Within PBEsol+DMFT, Ba2CoAgN2 (space group Pmmm) is found to have a largest lasting moment of a d shell in the paramagnet of 1.613 μB and a largest instantaneous moment of a d shell of 1.907 μB.
C$_{10}$H$_{18}$Br$_2$N$_4$S$_2$Sn (space group P-1) (-2.4% axial strain in the [010] direction) was studied in rVV10 (remark: doubtful: the cells may differ in a second way, such as a distortion that only some of them made, so their differences needn't come from the stated change), where its hole mass (harmonic mean over directions) equals 4.218 m_e and its energy relative to the unstrained cell equals -0.093 meV/atom.
Within HSE06, Ta$_3$Pd (space group Cmmm) (external pressure of 4 GPa) is found to have a calculated band gap of 0.00 eV.
Ti2Ag (space group I4/mmm) (-2.25% uniaxial strain along [001], other dimensions held) was studied in HSE06, where its density of states within about 0.2 eV of the Fermi level equals 0.349 states/eV per atom, its mean Fermi velocity equals 5.524 10⁵ m/s, its energy relative to the unstrained cell equals 3.852 meV/atom and its uniaxial stress, positive in tension equals -3.254 GPa.